Within PBEsol + Landauer transport, silver at a Σ5 coincidence-site-lattice symmetric tilt boundary in fcc Ir, (310) plane and [001] tilt axis (substituting for Ir, 1.07 solute atoms per nm²) (remark: the same calculation in r2SCAN missed its lab check on pure metals' clean boundaries; may not be converged) is found to have a solute-induced increase in specific grain boundary resistance of -0.007 fΩ m², a specific resistance (resistance × area) of 0.777 fΩ m², a mean probability of electron backscattering at the interface of 61.5 % and a Landauer conductance per unit area of 0.7921 ×10¹⁵ S/m².
Within PBEsol + Landauer transport, Ti substituting for Ni at the Σ5 (210)[001] symmetric tilt grain boundary in CsCl-type NiAl (5.45 solute atoms per nm²) (remark: the same calculation in r2SCAN missed its lab check on pure metals' clean boundaries; the solute changed the boundary's structure; may not be converged) is found to have a solute-induced increase in specific grain boundary resistance of 0.205 fΩ m², a specific resistance (resistance × area) of 0.988 fΩ m², a mean probability of electron backscattering at the interface of 50.2 % and a Landauer conductance per unit area of 0.5083 ×10¹⁵ S/m².
Within PBEsol + Landauer transport, the (112) symmetric tilt grain boundary about the [1-10] axis in θ-CuAl2, with W replacing Cu (1.21 solute atoms per nm²) (remark: the same calculation in r2SCAN missed its lab check on pure metals' clean boundaries; may include another fault beside the boundary; a lower structure may exist; may not be converged) is found to have a solute-induced increase in specific grain boundary resistance of 0.327 fΩ m², a specific resistance (resistance × area) of 0.843 fΩ m², a mean probability of electron backscattering at the interface of 46.4 % and a Landauer conductance per unit area of 0.5506 ×10¹⁵ S/m².
Within r2SCAN + Landauer transport, Mn at the (11-24)[1-100] symmetric tilt boundary in hexagonal close-packed Ru (substituting for Ru, 3.1 solute atoms per nm²) (remark: this method missed its lab check on pure metals' clean boundaries; what a magnetic solute adds depends strongly on the functional; may not be converged) is found to have a solute-induced increase in specific grain boundary resistance of -0.055 fΩ m², a specific resistance (resistance × area) of 0.687 fΩ m², a mean probability of electron backscattering at the interface of 54.8 % and a Landauer conductance per unit area of 0.7967 ×10¹⁵ S/m².
Within PBEsol + Landauer transport, the Al-decorated Σ9 (114)[1-10] symmetric tilt grain boundary in fcc Rh (substituting for Rh, 0.82 solute atoms per nm²) (remark: the same calculation in r2SCAN missed its lab check on pure metals' clean boundaries; may not be converged) is found to have a solute-induced increase in specific grain boundary resistance of 0.010 fΩ m², a specific resistance (resistance × area) of 0.429 fΩ m², a mean probability of electron backscattering at the interface of 50.3 % and a Landauer conductance per unit area of 1.171 ×10¹⁵ S/m².
magnesium at the Σ3 (111) coherent twin boundary with a [1-10] tilt axis in fcc copper (substituting for Cu, 6.02 solute atoms per nm²) was studied in r2SCAN + Landauer transport (remark: this method missed its lab check on pure metals' clean boundaries; the solute hardly binds there; the solute's site lies off the boundary plane; may not be converged), where its solute-induced increase in specific grain boundary resistance equals 0.0489 fΩ m², its specific resistance (resistance × area) equals 0.0740 fΩ m², its mean probability of electron backscattering at the interface equals 7.63 % and its Landauer conductance per unit area equals 1.031 ×10¹⁵ S/m².
Within r2SCAN + Landauer transport, substitutional W (Si site) at the (011) twin boundary of NiSi in the MnP structure (1.51 solute atoms per nm²) (remark: this method missed its lab check on pure metals' clean boundaries; the solute changed the boundary's structure; may not be converged) is found to have a solute-induced increase in specific grain boundary resistance of 0.18 fΩ m², a specific resistance (resistance × area) of 2.01 fΩ m², a mean probability of electron backscattering at the interface of 53.2 % and a Landauer conductance per unit area of 0.2638 ×10¹⁵ S/m².
the Sn-doped Σ19 (116)[1-10] symmetric tilt grain boundary of bcc Mo (substituting for Mo, 3.27 solute atoms per nm²) was studied in PBEsol + Landauer transport (remark: the same calculation in r2SCAN missed its lab check on pure metals' clean boundaries; the solute changed the boundary's structure; may not be converged), where its solute-induced increase in specific grain boundary resistance equals 0.22 fΩ m², its specific resistance (resistance × area) equals 1.04 fΩ m², its mean probability of electron backscattering at the interface equals 57.0 % and its Landauer conductance per unit area equals 0.5481 ×10¹⁵ S/m².
Within PBEsol + Landauer transport, H solute at the Σ5 (310)[001] STGB in bcc W (interstitial, 3.15 solute atoms per nm²) (remark: the same calculation in r2SCAN missed its lab check on pure metals' clean boundaries; may not be converged) is found to have a solute-induced increase in specific grain boundary resistance of 0 fΩ m², a specific resistance (resistance × area) of 1.03 fΩ m², a mean probability of electron backscattering at the interface of 49.5 % and a Landauer conductance per unit area of 0.4807 ×10¹⁵ S/m².
Within LDA + Landauer transport, a CsCl-type RuAl bicrystal with Mn-for-Ru substitution at its Σ5 (210)[001] symmetric tilt boundary (0.84 solute atoms per nm²) (remark: the same calculation in r2SCAN missed its lab check on pure metals' clean boundaries; what a magnetic solute adds depends strongly on the functional; may not be converged) is found to have a solute-induced increase in specific grain boundary resistance of 0.15 fΩ m², a specific resistance (resistance × area) of 1.83 fΩ m², a mean probability of electron backscattering at the interface of 71.0 % and a Landauer conductance per unit area of 0.3874 ×10¹⁵ S/m².
Ru substituting for Co at the Σ3 (112)[1-10] symmetric tilt grain boundary in fluorite CoSi2 (2.89 solute atoms per nm²) was studied in LAK + Landauer transport (remark: the same calculation in r2SCAN missed its lab check on pure metals' clean boundaries; may not be converged), where its solute-induced increase in specific grain boundary resistance equals 0.2 fΩ m², its specific resistance (resistance × area) equals 2.00 fΩ m², its mean probability of electron backscattering at the interface equals 61.8 % and its Landauer conductance per unit area equals 0.3083 ×10¹⁵ S/m².
Within r2SCAN + Landauer transport, Cl substituting for Si at the (101) twin boundary in C54 TiSi2 (1.24 solute atoms per nm², with a the shortest axis and c the longest) (remark: this method missed its lab check on pure metals' clean boundaries; the solute hardly binds there; the solute's site lies off the boundary plane; may not be converged) is found to have a solute-induced increase in specific grain boundary resistance of 0.144 fΩ m², a specific resistance (resistance × area) of 1.13 fΩ m², a mean probability of electron backscattering at the interface of 42.0 % and a Landauer conductance per unit area of 0.3730 ×10¹⁵ S/m².
Within LAK + Landauer transport, Mg at the Σ11 [1-10] symmetric tilt grain boundary with (332) boundary plane in fcc Al (substituting for Al, 2.67 solute atoms per nm²) (remark: the same calculation in r2SCAN missed its lab check on pure metals' clean boundaries; may not be converged) is found to have a solute-induced increase in specific grain boundary resistance of 0.001 fΩ m², a specific resistance (resistance × area) of 0.381 fΩ m², a mean probability of electron backscattering at the interface of 34.2 % and a Landauer conductance per unit area of 0.8963 ×10¹⁵ S/m².
Within PBEsol + Landauer transport, the Σ11 (113)[1-10] symmetric tilt grain boundary in L1₂ Al3Sc with Ta at the Al site (0.9 solute atoms per nm²) (remark: the same calculation in r2SCAN missed its lab check on pure metals' clean boundaries; may not be converged) is found to have a solute-induced increase in specific grain boundary resistance of -0.11 fΩ m², a specific resistance (resistance × area) of 1.61 fΩ m², a mean probability of electron backscattering at the interface of 48.0 % and a Landauer conductance per unit area of 0.2986 ×10¹⁵ S/m².